Calculated properties

At the r²SCAN level, the (100) surface of YAP (YAlO3) (2 O termination above Y, from the bulk band edges) shows an ionisation energy of 7.05 eV. According to r2SCAN+rVV10 with HSE06 band edges, C on Sb's site in CdSnSbP (space group Cc) has an acceptor ionization energy (0/−1) of 0.02 eV and a (0/−1) thermodynamic transition level below the conduction band edge of 0.57 eV. At the r²SCAN level, the (110) surface of LaNi2Al3 (space group Cmcm, #63) (Al termination above Al and, on the other side, La termination above 2 Ni) shows a mean surface excess energy per unit area of 1.55 J/m^2 and a directionally averaged mean tensile surface stress f of 0.9 N/m. According to r²SCAN, a dilute Pt solute in chalcopyrite CuInSe2 (space group I-42d) (remark: it replaces In) has a solution energy E_sol at solute saturation of 1.50 eV, a volume change of the host lattice of -13.1 Å³ per solute atom and a magnetic moment m of the solute of 0.5 Bohr magnetons. According to r2SCAN+rVV10 with HSE06 band edges, nitrogen incorporated on the sulfur sublattice in InSb2S4Cl (space group C2/m, #12) (4i site at (0.4, 0, 0.98), under the growth conditions most favorable for the defect) has an E_f(q = -1, EF = E_VBM) of 3.21 eV. According to r2SCAN with HSE06 band edges, zinc incorporated on the silicon sublattice in β-SiC (remark: further charges may be stable) has a no. of unpaired electrons for defect charge 0 of 2, a no. of unpaired electrons for defect charge -1 of 1 and a no. of unpaired electrons for defect charge -2 of 0.00. At the r2SCAN+rVV10 with HSE06 band edges level, lithium in an interstitial position in PdSeO3 (space group P21/m, #11) shows a (+1/0) thermodynamic transition level above the valence band edge of 1.97 eV and a donor ionization energy (+1/0) of 0.88 eV. According to r²SCAN, Sc5SiS5 (space group C2/m, #12) has a formation energy per atom of -1.94 eV/atom. At the r2SCAN+rVV10 with HSE06 band edges level, hydrogen in an interstitial position in 2H-MoSeS (growth conditions most conducive to defect formation) shows a ΔHf (EF = E_VBM + Eg/2) of 1.90 eV. According to HSE, the (11-20) surface of BaAlSiH (space group P3m1) (ending in BaAlSiH over BaAlSiH, from the bulk band edges) has a conduction band minimum below the vacuum level of 2.84 eV. According to r2SCAN+rVV10, the (001) surface of ZnC4N6 (space group Pnma, #62) (N (out of C2N) termination above 2 C (out of C2N) and N, from the bulk band edges) has a conduction band minimum below the vacuum level of 2.05 eV. According to r²SCAN, the (010) surface of La4AlSi3 (space group Pmm2) (ending in La2AlSi over La2Si2 and, on the other side, ending in La2Si2 over La2AlSi) has a mean surface excess energy per unit area of 1.21 J/m^2 and a directionally averaged mean tensile surface stress f of 1.1 N/m. At the HSE level, hydrogen in an interstitial position in Ca5Ga2Sb6 (space group Pbam, #55) (remark: further charges may be stable) shows a (+1/−1) thermodynamic transition level above the valence band edge of 0.06 eV and a (+1/−1) thermodynamic transition level below the conduction band edge of 0.31 eV. At the r²SCAN level, the (100) surface of ZrCuSn2 (space group P4/nmm, #129) (ZrCuSn2 termination above ZrCuSn2) shows a surface energy σ of 1.30 J/m^2. According to r2SCAN+rVV10, the (001) surface of anti-Ruddlesden–Popper Ba4As2O (space group I4/mmm, #139) (Ba termination above As, from the bulk band edges) has a conduction band minimum below the vacuum level of 2.31 eV. According to r²SCAN, the (010) surface of BaWO4 (space group P21/c, #14) (a half-occupied layer of O termination above a half-occupied layer of O, O, O, BaW, a half-occupied layer of O and O) has a surface energy σ of 0.58 J/m^2.